Simulation summary

Within HSE, vanadium substituting for Si next to a C monovacancy in 4H-SiC (P63mc) (C on h and Si on k, m = 1 μB at charge +2, m = 2 μB at charge +1, q = +1 in a metastable configuration) (remark: such energies were too low in their lab check) is found to have a vertical emission energy if radiative (electron capture at charge +2) of 2.34 eV, a vertical photoionization energy (electron release from charge +1) of 3.09 eV, a vertical emission energy if radiative (hole capture at charge +1) of 0.05 eV and a vertical photoionization energy (hole release from charge +2) of 0.80 eV.
The removal of one surface atom as Mo(g) on Br-covered Mo(211) at a coverage of 1.0 Br atoms/nm², starting from the clean surface (lateral cell area of 0.97 nm²) was studied in RPBE//r2SCAN+rVV10 (remark: not checked against measurements; an upper bound; its electronic state is in doubt; r2SCAN+rVV10's magnetism here may be an artefact), where its removal energy (at the easiest site found, with any ligands taken from the surface) equals 6.67 eV.
tetrakis(dimethylamino)titanium on the bare (100) face of Cu (molecular adsorption, coverage 0.99 nm⁻²) was studied in vdW-DF2, where its shortest bond from adsorbate N to surface Cu equals 2.29 Å.
Within PBE0-D3(BJ)/SMD//B3LYP-D4, aqueous-phase scission of the cadmium–tellurium bond in Cd(OH)(H2O)2-TeH (a molecular model for CdTe) by H3PO4 (1 M etchant, 3 more waters treated explicitly, bond from the metal to the incoming group forms first) (remark: this method missed its lab check; a structure keeps a stray imaginary mode; includes the metal's uptake of water; the metal may hold too few waters) is found to have a Gibbs energy of the reactant complex relative to the separated reactants (25 °C) of -50.3 kJ/mol, a Gibbs energy of the first transition state relative to the separated reactants (Cd-O forms, 25 °C) of -37.8 kJ/mol, a Gibbs energy of the intermediate relative to the separated reactants (with the bond whole and a new group other than water on the metal, 25 °C) of -65.3 kJ/mol, a Gibbs energy of the second transition state relative to the separated reactants (Cd-O forms and Cd-Te breaks, 25 °C) of 4.1 kJ/mol and a Gibbs energy of the product complex relative to the separated reactants (25 °C) of -2.3 kJ/mol.
Al1 Sc1 (Pm-3m) was studied in RPBE on rescaled r2SCAN geometries (remark: not checked against measurements), where its bulk ballistic conductance per area at 300 K (along [001]) equals 0.379 ×10¹⁵ S/m².
An ordered monolayer of the phosphonic acid C18H39O3P (R-PO(OH)2 → RPO3H* + ½ H2, R = octadecyl) on bare Ir(111) (5.24 molecules per nm², 1 per cell) was studied in BEEF-vdW on rev-vdW-DF2 geometries (remark: not checked against measurements), where its work function of the uncoated surface equals 5.72 eV.
Within rev-vdW-DF2, an ordered monolayer of the thiol C12H26S (R-SH → RS* + ½ H2, R = dodecyl) on bare Al(111) surface (molecules packed at 4.15 per nm², 2 to a cell) (remark: not checked against measurements; a thicker slab binds a little more weakly) is found to have a reaction energy per molecule (from the uncoated surface and the gas, negative if favourable) of -2.17 eV and a reaction energy per area (from the uncoated surface and the gas, negative if favourable) of -9.0 eV/nm².
An O atom (bonded to 3 Ga; 2.85 Å from the defect) at an O vacancy holding two H (charge +2; as one H on metal and a hydroxyl; the missing O was bonded to 3 Ga; nearest metals Ga at 1.8 Å, Ga at 1.8 Å, Ga at 2.5 Å, Ga at 3.3 Å and Ga at 3.4 Å) in amorphous oxide of Ga and Zn in the atomic ratio 5:1 was studied in r²SCAN (remark: not checked against measurements; a learned potential made the glass; without the cell's charged background, about 0.2 eV higher per unit of positive charge; with the core hole its sign may differ), where its initial-state O 1s binding-energy shift (relative to its element's mean in the defect-free film) equals 0.33 eV and its initial-state O 1s binding-energy shift (relative to the same atom without the defect) equals 0.34 eV.
the P-4m2 phase of GaAlAs2 in which beryllium substitutes for 12.5% of the gallium atoms (1.4×10²¹ dopants per cm³) (atomically ordered alloy, neutral dopants on a regular lattice, r2SCAN cell of the dopant-free crystal, SOC off) was studied in LAK on r2SCAN geometries (remark: not checked against measurements), where its Fermi level below the valence band edge (undoped host with as many holes in rigid bands) equals 0.285 eV and its density of states at the Fermi level (undoped host with as many holes in rigid bands) equals 7.7e+21 per eV per cm³.
Within r2SCAN+rVV10 with HSE06 band edges, Ni substituting for Ge in Ge4 S3 Se1 (P-1) (ordered alloy, 2i site, 3 S neighbors at 2.44 Å on average, most favorable growth conditions for the defect, Δμ_Ni = -0.74 eV, Δμ_Ge = 0 eV relative to the elements) (remark: not checked against measurements) is found to have a formation energy with Fermi level at valence band top (charge 0) of 1.27 eV, a formation energy with Fermi level at valence band top (charge -1) of 1.84 eV, a formation energy with Fermi level at valence band top (charge -2) of 3.09 eV and a formation energy with Fermi level in mid gap of 1.03 eV.
a V_O–2F complex near the SiO2/4H-SiC(11-20) interface (distance from interface 1 into the amorphous SiO2: 0.6 Å) was studied in HSE (remark: one site in one model; not checked against measurements), where its binding energy (positive if bound) relative to 2 separate atoms of interstitial F 5.4 Å into the amorphous SiO2 (Fermi level at the VBM of 4H-SiC) equals 7.24 eV, its binding energy (positive if bound) relative to 2 separate atoms of interstitial F 5.4 Å into the amorphous SiO2 (Fermi level at mid-gap of 4H-SiC) equals 4.24 eV and its binding energy (positive if bound) relative to 2 separate atoms of interstitial F 5.4 Å into the amorphous SiO2 (Fermi level at the CBM of 4H-SiC) equals 1.10 eV.
a Si vacancy near the Si3N4/Si(001) interface (9.3 Å into the Si from interface 1, at a site bonded to 4 Si) was studied in HISS (remark: one site in one model; a nearby site is lower; a lower state of another sort isn't counted; the same calculation in HSE06 missed its lab check), where its effective correlation energy U (charge +1) equals 0.63 eV.
Within GGA-PBEsol, Zr at the [1-100](11-22) STGB in hcp Ru (tilt axis [1-100], boundary plane (11-22)) (one solute per 0.95 nm² of boundary area) (remark: only its sign in r2SCAN was checked against measurements) is found to have a Rice-Wang change in the work of separation per solute atom (negative if embrittling) (solute at its most stable site on either fracture surface) of -1.10 eV.
polar orthorhombic (Pca21) HfO2 with Mg on 6.25% of the cation sites and Ta on 12.5% of the cation sites (zero stress, one Hf26Ta4Mg2O64 SQS supercell, coherent switching path through the t-phase) was studied in GGA-PBEsol (remark: the same calculation in r2SCAN+rVV10 missed its lab check; the tetragonal structure is distorted; real films switch at far lower fields), where its intrinsic coercive field from the path's steepest slope (forward) equals 14.6 MV/cm and its intrinsic coercive field from the path's steepest slope (backward) equals 13.5 MV/cm.
The band of the Si-O stretch of O bonded to Hf and Si (one mode per cell) at the reacting site after the step O-H* + SiCl4 → O-SiCl3* + HCl on hydroxylated monoclinic HfO2(-111), with 2.3 terminal OH and 2.3 bridging OH per nm² (1.3 nm² cell) was studied in GGA-PBEsol (remark: not checked against measurements; the product may have lower forms; rough, from few k-points), where its infrared intensity (per cell, summed over both in-plane directions) equals 270 km/mol.
Within HSE06 on r2SCAN geometries, an O atom (bonded to 4 In; 3.82 Å from the defect) at interstitial H (charge +1; as a hydroxyl; nearest metals In at 2.5 Å, In at 2.5 Å, In at 2.6 Å, In at 2.9 Å and Ga at 3.0 Å) in amorphous oxide of In and Ga in the atomic ratio 2:1 (remark: such values missed their lab check; a learned potential made the glass) is found to have a quadrupole coupling C_Q of ¹⁷O of 4.67 MHz.
Within r2SCAN+rVV10, the band of the Si-H stretch of SiH2 bonded to N and O (the lower in wavenumber of 2 such; one mode per cell) at the reacting site before the step O-H* + O-SiH2(NHtBu)* → (O)2SiH2* + tBuNH2 (earlier: SiH2(NHtBu)2 binds at O-H and loses NHtBu as tBuNH2) on amorphous InGaZnO4 with 6.9 OH/nm² (lateral cell size 1.2 nm²) (remark: one small patch, and a learned potential made the glass) is found to have a mean length of the stretching bonds of 1.493 Å and a Cartesian force constant between the bond's two atoms (along the bond) of 15.3 eV/Å².
Within PBEsol ΔSCF on r2SCAN+rVV10 geometries, a surface Zn atom (bonded to 3 O, and to Cl of the adsorbate; 0.2 Å below the adsorbate-free surface's top heavy atom) beside the adsorbed product of the step Si2Cl6 → SiCl3* + SiCl3* (SiCl3 = trichlorosilyl) on unfunctionalized (10-10) face of ZnO in the wurtzite structure (at a coverage of 0.75/nm²) (remark: its lab check passed, but had no case like this; its calibration, in a metal, may not carry over; the product may have lower forms) is found to have a core-level Zn 2p3/2 binding energy (from the vacuum level of the adsorbate-free surface, calibrated to one measured line) of 1026.81 eV.
Within LDA, Sr-substituted, oxygen-deficient TiO2 (α-PbO2 type, 1 Ti replaced and 1 O removed per 12 f.u.) (most stable of the configurations tested, unstressed) (remark: the same calculation in r2SCAN+rVV10 missed its lab check; the rutile cell is probably only metastable; the rutile cell is partly reconstructed; the rutile cell can't hold a distortion that may lower it; the α-PbO2-type cell is partly reconstructed; these methods wrongly put other TiO2 phases below rutile; the α-PbO2-type cell's phonons weren't tested) is found to have an energy relative to the rutile phase of -33.3 meV per formula unit.
S substituting for N next to an Al monovacancy in 2H-AlN (charge 0, spin 1, about Cs symmetry, nucleus: Al with 4 N at 1.88 to 1.89 Å, 1.89 Å from the atom with the most spin, mean of 2 alike) was studied in HSE (remark: the isotropic part lacks core polarization), where its isotropic ²⁷Al hyperfine coupling a equals -12.8 MHz and its axial ²⁷Al hyperfine coupling b (A∥ = a + 2b) equals 0.62 MHz.
Within r²SCAN, a Zn atom (bonded to 4 O; 3.03 Å from the defect) at an O vacancy holding one H (charge +1; as H on metal; the missing O was bonded to 4 Zn; nearest metals Zn at 1.8 Å, Zn at 1.9 Å, Zn at 2.6 Å, Zn at 2.7 Å and Zn at 3.1 Å) in amorphous oxide of Ga and Zn in the atomic ratio 1:5 (remark: such values missed their lab check; a learned potential made the glass) is found to have a quadrupole coupling C_Q of ⁶⁷Zn of 22.4 MHz and a field-gradient asymmetry η of 0.73.
N substituting for O next to Si substituting for Y in cubic Y2O3 (C1 geometry, q = +2) was studied in PBEsol at r2SCAN's lattice, where its mean distance from Si to 3 O neighbours (for the defect's Si) equals 1.691 Å and its bond length N-O (at the defect) equals 1.571 Å.
Within HSE06 ΔSCF on r2SCAN+rVV10 geometries, a C atom (bonded to H and 2 C; C-C 1.38 to 1.43 Å) of intact adsorbed Pt(MeCp)Me3 on clean GaN(10-10) slab (at a coverage of 1.01/nm²) (remark: not checked against measurements; partly dissociated, with a bond stretched by over 18%; at best metastable, as a reacted form is lower) is found to have a core-level C 1s binding-energy shift (relative to C bonded to H, 2 C and Pt in gaseous Pt(MeCp)Me3, 1.41, 1.43 and 2.33 Å from its heavy neighbours) of -1.07 eV.
Within LC-ωPBE-D3(BJ)/SMD//B3LYP-D4, H3PO4-assisted hydrolysis of the Si-H bond in SiH2(GeH3)-H, a SiGe cluster model, in water (microsolvated by 3 additional H2O, c(etchant) = 1 mol/L, direct path without an adduct) (remark: this method missed its lab check) is found to have a Gibbs energy barrier at 25 °C (largest rise from the reactants or any minimum reached first) of 132.8 kJ/mol and a log10 of the Eyring rate per bond in s⁻¹ (25 °C, 1 mol/L of etchant) of -10.5.
Within optB88-vdW//rev-vdW-DF2, the SiF4* → SiF3* + F* step on Mo3Si(110) with Si termination and 14.8 F per nm² preadsorbed (simulation cell of 1.35 nm² in the surface plane) (remark: the same calculation in rev-vdW-DF2 missed its lab check on clean surfaces' barriers; the surface itself rearranges; the layer rearranges into a lower form than its reference; the layer has a lower arrangement that the search missed; the barrier may be too high, as the path starts above the reactants' lowest state; counts from the reactant's rearranged layer; the top may be too high, as its layer is in a higher form than the reactant's; may include a further rebuilding of the surface) is found to have an activation barrier from the adsorbed reactant of 2.54 eV.
A Ga atom (bonded to 4 O; 3.47 Å from the defect) at an O vacancy holding one H (charge +1; as H on metal; the missing O was bonded to 3 Ga; nearest metals Ga at 1.6 Å, Ga at 2.7 Å, Ga at 3.2 Å, Ga at 3.4 Å and Zn at 3.4 Å) in amorphous oxide of Ga and Zn in the atomic ratio 2:1 was studied in r²SCAN (remark: such values missed their lab check; a learned potential made the glass; the sign means little, as η is near 1), where its quadrupole coupling C_Q of ⁷¹Ga equals 13.9 MHz and its field-gradient asymmetry η equals 0.93.
Within PBEsol ΔSCF on r2SCAN+rVV10 geometries, a C atom (bonded to 3 H and N; one of 8 alike) of intact adsorbed Zr(NMe2)4 on amorphous SiO2 with 4.1 OH groups/nm² (at a coverage of 0.69/nm²) (remark: not checked against measurements; one small patch, and a learned potential made the glass; the surface is metastable, as it has a lower form; at best metastable, as a reacted form is lower) is found to have a core-level C 1s binding-energy shift (relative to C bonded to 3 H and N in gaseous Zr(NMe2)4, a mean over 8 such atoms) of -0.22 eV.
Within DLPNO-CCSD(T)/CBS//B3LYP-D4 plus ωB97M-V/SMD solvation, the aqueous reaction of NH3 with Si(NH2)3–NH2 (a molecular model of silicon nitride) to cleave the Si–N linkage (3 additional explicit water molecules, 1 M etchant, associative mechanism) (remark: this method missed its lab check) is found to have a Gibbs energy of the reactant complex relative to the separated reactants (25 °C) of 21.6 kJ/mol, a Gibbs energy of the first transition state relative to the separated reactants (Si-N forms, 25 °C) of 62.9 kJ/mol, a Gibbs energy of the first intermediate relative to the separated reactants (adduct, 25 °C) of 59.9 kJ/mol, a Gibbs energy of the second transition state relative to the separated reactants (H transfer, 25 °C) of 73.4 kJ/mol, a Gibbs energy of the second intermediate relative to the separated reactants (adduct, 25 °C) of 66.1 kJ/mol and a Gibbs energy of the third transition state relative to the separated reactants (H transfer, 25 °C) of 76.3 kJ/mol.
Within TASK on r2SCAN geometries, 4H-SiC (P63mc) with Te on 1.56% of the C sites (7.6×10²⁰ cm⁻³) (periodic array of neutral dopants, site beside 4 Si (hexagonal), at the undoped r2SCAN lattice, site symmetry m, no spin-orbit coupling) (remark: not checked against measurements; another form is close in energy, and other methods may prefer it; the valence band edge is ill-defined) is found to have a shift on doping of the lowest level into which the valence band edge splits of -0.246 eV, a spectral weight of the lowest level into which the valence band edge splits of 23 %, a shift on doping of the second-lowest level into which the valence band edge splits of 0.062 eV, a spectral weight of the second-lowest level into which the valence band edge splits of 44 %, a shift on doping of the third-lowest level into which the valence band edge splits of 0.293 eV and a spectral weight of the third-lowest level into which the valence band edge splits of 24 %.
F on O's site next to Ta on Hf's site in HfZrO4 (Pc) (an ordered alloy, in its lowest form at each charge) was studied in r²SCAN (remark: the pair may not be bound; not checked against measurements), where its relaxation volume (charge +2, Fermi level at the valence band top) equals -1.2 Å³, its relaxation volume (charge +2, Fermi level at the conduction band bottom) equals 3.0 Å³, its slope of the formation energy with tensile biaxial strain in the (001) plane (charge +2, Fermi level at the valence band top) equals 1 meV/% and its slope of the formation energy with tensile strain under uniaxial stress along [100] (charge +2, Fermi level at the valence band top) equals -54 meV/%.
Within GGA-PBEsol, Zr substituting for B in B1 N1 (F-43m) (charge state q = 0, spin S = 1/2) (remark: from a small supercell, whose images affect the defect strongly; the force constants are rough; sensitive to a small gap between the defect's levels) is found to have a stretching force constant between Zr and N (the 2 nearest N) of 30.1 eV/Å² and a stretching force constant between Zr and N (the 3rd to 4th nearest N) of 23.7 eV/Å².
An O atom (bonded to 1 In and 3 Ga; 3.02 Å from the defect) at an O vacancy with one H 6.0 Å away (charge -1; as H on metal; the missing O was bonded to 1 In and 2 Ga; the metals nearest to the vacant site are In at 2.0 Å, Zn at 2.3 Å, Ga at 2.5 Å, Ga at 3.0 Å and In at 3.1 Å) in amorphous 2:3:1 indium-gallium-zinc oxide was studied in HSE06 on r2SCAN geometries (remark: such values missed their lab check; a learned potential made the glass; it may ionize in a larger cell; metals trap two of the electrons, and in HSE06 such forms are almost never as stable as charge +1), where its quadrupole coupling C_Q of ¹⁷O equals -2.95 MHz.